DFT results

Q: What does DFT-r2SCAN give for a Zn atom (bonded to 4 O; 2.93 Å from the defect) at interstitial H (charge +1; as a hydroxyl; nearest metals Ga at 2.5 Å, Ga at 2.6 Å, Ga at 2.7 Å, Zn at 2.9 Å and Ga at 2.9 Å) in amorphous GaZnO_x (Ga/Zn = 2/1) (remark: not checked against measurements; a learned potential made the glass; includes a lasting rearrangement of the glass; without the cell's charged background, about 0.2 eV higher per unit of positive charge; with the core hole its sign may differ)?
A: The initial-state zinc 1s core-electron binding energy minus its mean value in the film without defects is 0.19 eV and the Zn 1s binding energy shift in the initial-state approximation, relative to the same atom without the defect is 0.16 eV.